Simulation summary

compound & case & method & remark & result \\
\hline
amorphous SiO₂ surface bearing 4.1 OH per square nanometer & etch step (*O)SiF3 + CF4(g) → *OCF3 + SiF4(g) (CF4 breaking the last Si-O back bond; once the site has reacted with 2 HF), at the Si that starts bonded to F at 1.56, F at 1.57, F at 1.57 and O at 1.60 Å, whose 1.60 Å bond breaks, 1.45 nm² cell & RPBE//r2SCAN+rVV10 & r2SCAN+rVV10 missed its lab check on barriers; one patch of a glass that a learned potential made; one site of one small amorphous model; the surface is metastable, as it has a lower form & activation energy from the adsorbed state 2.88 eV; energy of the transition state with respect to the infinitely separated reactants 3.15 eV; Ea,rev (from adsorbed products) 2.89 eV; overall activation barrier including desorption (largest uphill energy difference from any state to a later one) 3.15 eV \\
non-crystalline Si₃N₄ with 4.3 surface NH₂ and 4.3 surface NH per square nanometer & bis(cyclopentadienyl)ruthenium adsorbed on a full inhibitor layer of acetylacetone (enol) (bound by Hacac + NH2* → C5H7O2* + NH3; 3.4 per nm²), 1.16 nm² cell & HSE06-D3(BJ)//r2SCAN+rVV10 & not checked against measurements; one patch of a glass that a learned potential made; the slab has a lower form & E_ads of the molecule (negative = bound) -0.62 eV \\